Computed values

tetragonal Sr2PdCu4Sb3 (P-4m2), neutral point defect Pd_{Cu} (site 2 of 3), 30-atom cell / HSE06 / electronic density of states near the Fermi level (within about 0.4 eV): 0.260 states/eV per atom
tetragonal Li2WPd9 (P4/mmm) / TASK / electronic density of states near the Fermi level (within about 0.4 eV): 0.716 states/eV per atom
rhombohedral Y8SnSb3Te4 (R-3m), neutral point defect Te_{Sb}, 32-atom cell / HISS / electronic density of states near the Fermi level (within about 0.4 eV): 0.319 states/eV per atom
trigonal Y3AsTe2 (P-3m1), point defect La_{Y} (next to 3 As and 3 Te), 1 in 12 / LDA / electronic density of states near the Fermi level (within about 0.4 eV): 0.514 states/eV per atom
triclinic Pt4Pd5In4 (P-1), neutral point defect V_{Pd} (site 3 of 3), 26-atom cell / HSE06 / electronic density of states near the Fermi level (within about 0.4 eV): 0.329 states/eV per atom
Ti2Rh9Cu (P4/mmm), neutral H interstitial, 48-atom cell / HSE06 / electronic density of states near the Fermi level (within about 0.4 eV): 0.569 states/eV per atom
orthorhombic Mg2Ir2LiZn3 (C222) / r2SCAN / electronic density of states near the Fermi level (within about 0.4 eV): 0.332 states/eV per atom
1T-TiTe2 (P-3m1) / rev-vdW-DF2 / electronic density of states near the Fermi level (within about 0.4 eV): 0.540 states/eV per atom
Zr6PdIn (Pm-3), Pb substituting for In, 1 in 4 / HSE12s / electronic density of states near the Fermi level (within about 0.4 eV): 0.837 states/eV per atom
Heusler Co2MnGa / r2SCAN-L / electronic density of states near the Fermi level (within about 0.4 eV): 0.718 states/eV per atom / electron spin polarization in an energy window around EF: 40.40 % / maximum site-projected spin moment: 2.796 μB [measured: ordered moment 3 μB (L21, for Mn)]
orthorhombic ZrMoO4 (Cmmm), neutral point defect V_{Mo}, 24-atom cell / LDA / electronic density of states near the Fermi level (within about 0.4 eV): 0.247 states/eV per atom / electron spin polarization in an energy window around EF: 45.85 % / total spin magnetic moment of the cell: 1.802 μB / maximum site-projected spin moment: 1.221 μB
tetragonal CuIn2 (I4_1/acd), neutral point defect V_{Cu}, 24-atom cell / PBEsol / electronic density of states near the Fermi level (within about 0.4 eV): 0.330 states/eV per atom